Crystal & Functional & Remark & Standard deviation of the effective U across sites neighboring voids [eV] \\
\hline
intact O$_{2}$ molecule in the interstitial space of amorphous In–Ga–Zn oxide (In/Ga/Zn = 5/1/3) & DD-PBE0 & a learned potential made the glass; not checked against measurements, and a related check on crystals missed & 0.32 \\